C₂GeNb₄Zn (P6̄m2, No. 187), using the Nb₄AlGeC₂ cell parameters by PBEsol → density of states within about 0.2 eV of the Fermi level 0.432 states/eV per atom
B₂Co₃Y (P6/mmm, No. 191) by LDA → density of states within about 0.2 eV of the Fermi level 0.523 states/eV per atom
Al₂Ti (P6/mmm, No. 191) by HSE06 → density of states within about 0.2 eV of the Fermi level 0.615 states/eV per atom, mean Fermi velocity 3.979 10⁵ m/s
MoTaW₂ (Fm3̄m, No. 225) by PBEsol → density of states within about 0.2 eV of the Fermi level 0.408 states/eV per atom, shear modulus (Hill average) 124.8 GPa, Young's modulus (Hill average) 326.8 GPa, elastic constant C11 480.3 GPa, elastic constant C12 187.6 GPa, elastic constant C44 112.2 GPa